* amorphous SiO2/HfO2 with an oxide layer of 50% Ba and 50% Ga: r²SCAN (remark: a learned potential made the glass) threshold voltage shift ΔV_th -0.695 V, increase in stack thickness 2.56 angstrom, energy per cation relative to the crystalline oxide -0.844 eV
* C2/m In2Si2O7(110) on Pm-3m PbTiO3(100): r2SCAN+rVV10 with HSE06 band edges ΔE_v (In2Si2O7 relative to PbTiO3) -2.24 eV, ΔE_c (In2Si2O7 relative to PbTiO3) -0.166 eV
* GaAsSb (Sb content 12.5%)/AlGaAs (Al content 43.75%) (substrate: AlAs0.875Sb0.125(001)): HSE06 + SOC ΔE_c (Al0.4375Ga0.5625As relative to GaAs0.875Sb0.125) 0.405 eV, ΔE_v (GaAs0.875Sb0.125 relative to Al0.4375Ga0.5625As) 0.376 eV, theoretical bandgap of GaAs0.875Sb0.125 0.956 eV, theoretical bandgap of Al0.4375Ga0.5625As 1.74 eV
* face-centered cubic Al(110) deposited on orthorhombic SrBi2Ta2O9(100), lattice match 2: r2SCAN+rVV10 (remark: this method failed a lab check: work of separation) work of separation (WoS) 2.56 J m⁻²
* bct In(101) deposited on tetragonal CaHI(001): r2SCAN+rVV10 minimum interfacial distance 3.75 angstrom, potential step due to the interface dipole 0.235 eV
* zircon-type HfSiO4(110)/cubic SrS(100) interface: r2SCAN+rVV10 with HSE06 band edges ΔE_v (HfSiO4 relative to SrS) -3.02 eV, ΔE_c (HfSiO4 relative to SrS) 0.853 eV
* orthorhombic NiSi(001) deposited on cubic C(100): r2SCAN+rVV10 minimum interfacial distance 1.90 angstrom, potential step due to the interface dipole -1.30 eV
* cubic ZrOS(110) deposited on tetragonal BaTiO3(110): r2SCAN+rVV10 work of separation (WoS) 1.57 J m⁻², minimum interfacial distance 2.08 angstrom, potential step due to the interface dipole 1.99 eV